Computed values

Mo-Be compound Mo₂Be (I4/mcm), (332) surface / r²SCAN / work function: 4.33 eV
MgCN2 (R-3m) / GW (G₀W₀@r²SCAN) / calculated electronic band gap: 6.76 eV